Computed values

compound & case & functional & remark & result \\
\hline
Si(001)-(2×1) with SB steps lacking rebonded edge atoms and H passivation away from the reaction site & reaction SiCl3* + H* → SiCl2* + HCl(g) (elimination from an adsorbed fragment; the group's Cl leaves with the other site's H) at two neighbouring atoms of a step's edge (Si-SiCl3 and Si-H), A = 4.73 nm² per surface cell & r2SCAN+rVV10 & - & R(Cl-H) in the transition-state geometry, new bond 1.42 Å; R(Si-Cl) in the transition-state geometry, bond broken 2.95 Å; R(Si-H) in the transition-state geometry, bond broken 1.91 Å; ν$_{i}$(TS), lower bound 316 cm⁻¹ \\
(110)-oriented GaP surface, otherwise free of adsorbates & reaction Cl* + H* → HCl(g) (recombinative desorption) at two top atoms that face each other across a trough (Ga-Cl and P-H), in-plane supercell area of 1.25 nm² & r2SCAN+rVV10 & the saddle may be that of another motion & saddle-point distance R(Cl···H) of the bond formed in the reaction 1.28 Å; saddle-point distance R(P···H) of the bond broken in the reaction 3.69 Å; saddle-point distance R(Ga···Cl) of the bond broken in the reaction 2.77 Å \\